Simulation summary

Formula  Space group  System  Theory  Remark  E_form [eV/atom]  experimental value
HfZrS3Te  P3m1  -  rev-vdW-DF2  doubtful: it includes the strain energy of another functional's geometry  -1.55  -
corundum-type Ti2O3  -  -  PBEsol  -  -3.03  formation enthalpy = -1520.9 kJ/mol (β, 298 K)
MoVTe4  Pmma  ultrathin sheet, 1 layer  SevenNet-0 (machine-learned potential)  doubtful: it includes the strain energy of another functional's geometry  -0.34  -
YScGaAl3N6  C2  -  LDA  -  -1.44  -
ZnSiP2  P3m1  -  MS2  doubtful: it includes the strain energy of another functional's geometry  -0.15  ZnSiP2 (I-42d): formation enthalpy = -123.9 kJ/mol, or -0.321 eV/atom
Ba2ZnGe2O7  P-421m  -  r2SCAN  -  -2.42  -
ordered Sc0.5Al0.5Hf2N  P-6m2  -  SevenNet-l3i5 (machine-learned potential)  -  -1.03  -
ScAlO3  R32  -  PBE  -  -3.20  -